DFT results

With DFT (PBEsol), we obtain for ScAuIn [P-62m] an energy of formation of -0.71 eV per atom. With DFT (r2SCAN), we obtain for Tl2NbSCl5 [I4mm] an energy of formation of -1.33 eV per atom. Calculations on Ta3Nb2Fe [Cmmm] (FM ordering) with hybrid DFT (HSE06) (remark: doubtful: it includes the strain energy of another functional's geometry) yield an energy of formation of 0.09 eV per atom. Calculations on VAg3 [I4/mmm] with hybrid DFT (HSE06) (remark: not the ground state; doubtful: it includes the strain energy of another functional's geometry) yield an energy of formation of 0.14 eV per atom. Calculations on CaPbC2O6 [R-3] with TM yield an energy of formation of -1.87 eV per atom. Calculations on Sc2NiGaO6 [R3] with optB88-vdW (remark: doubtful: it includes the strain energy of another functional's geometry) yield an energy of formation of -2.67 eV per atom. Calculations on Mg4Pt2Ag [R-3m] with DFT (PBEsol) yield an energy of formation of -0.58 eV per atom. With DFT (r2SCAN), we obtain for RbPH [P1] an energy of formation of -0.41 eV per atom. With PET-OMat-S (machine-learned potential), we obtain for Rh8Ga [I4/mmm] an energy of formation of -0.10 eV per atom. Calculations on NbHf2TaSi4 [Pmmm] with DFT (PBEsol) yield an energy of formation of -0.43 eV per atom. With DFT (PBEsol), we obtain for Hf3Fe4In [R-3m] an energy of formation of -0.26 eV per atom. With DFT (LDA), we obtain for Ti5Al11 [P4mm] (remark: doubtful: it includes the strain energy of another functional's geometry) an energy of formation of -0.43 eV per atom. Calculations on In7GaSe5S3 [P3m1] with r2SCAN+D3(BJ) yield an energy of formation of -0.68 eV per atom. With rev-vdW-DF2, we obtain for NiSb4Te7 [P-3m1] an energy of formation of -0.08 eV per atom. Calculations on CH7N3O3 [P21/c] with r2SCAN+D3(BJ) yield an energy of formation of -0.32 eV per atom. With MACE-MPA-0 (machine-learned potential), we obtain for Co3BSn [Pm-3m] an energy of formation of -0.12 eV per atom. Calculations on RhCuF6 [Cm] with DFT (r2SCAN) (remark: doubtful: it includes the strain energy of another functional's geometry) yield an energy of formation of -1.69 eV per atom. Calculations on Zr4WN5 [R-3m] with DFT (r2SCAN) yield an energy of formation of -1.56 eV per atom. Calculations on TiWN [P4/nmm] with rMS-RPBEl yield an energy of formation of -0.91 eV per atom. With DFT (r2SCAN), we obtain for FeTa2Ga2 [P4/mbm] an energy of formation of -0.12 eV per atom. With hybrid DFT (HSE06), we obtain for Ag7AuAl2Sb [Cm] (remark: doubtful: it includes the strain energy of another functional's geometry) an energy of formation of -0.05 eV per atom. With DFT (PBEsol), we obtain for Sc2In2N3F3 [C2] an energy of formation of -1.80 eV per atom. With PET-OMat-S (machine-learned potential), we obtain for Na2LiAsSe4 [I-4] an energy of formation of -0.70 eV per atom. Calculations on VFe2 [Fd-3m] with RPA@PBEsol (remark: doubtful: it includes the strain energy of another functional's geometry) yield an energy of formation of 0.08 eV per atom.